Computed values

Rb2CaSnBr6 in P4/mmm by PBE => ρ 3.428 g cm⁻³, average nearest-neighbor distance 3.122 Å, lattice parameter a 5.801 Å, unit cell dimension c 11.65 Å, average Ca-site bond length (6 nearest neighbors) 2.887 Å
Sr2HfNbO6 in I4/m, -1.5% biaxial strain in the (100) plane by r2SCAN => volume 13.1 Å^3/atom